First-principles data

ScSbTe in P4/nmm was studied in PBEsol, at 300 K with vibrations, where its volume at 300 K with vibrations by PBEsol equals 24.83 Å³ per atom. Within r2SCAN, Fr₂GeH₆ in P6₃mc is found to have an energy of formation of -0.11 eV/atom. Mn₄PbSb₃ in P6₃/mmc was studied in r2SCAN, where its energy of formation equals -0.14 eV/atom. SrCu2Sn2 in P4/nmm was studied in r2SCAN, where its energy of formation equals -0.35 eV/atom. V₆SbTe in Pm3̄ was studied in r2SCAN, where its density equals 7.87 g/cm³, its cohesive energy equals 4.35 eV/atom and its states at Fermi level equals 0.511 per eV per atom. Within r2SCAN, Ba₂YGaO₅ in Imma is found to have a density of 5.72 g/cm³ and a cohesive energy of 5.81 eV/atom. V₂SiS in P6̄m2 was studied in PBE, where its net moment equals 0.00 μB/atom. Within r2SCAN, CaEu₃N₂H₂ in Cm is found to have an energy of formation of -0.93 eV/atom.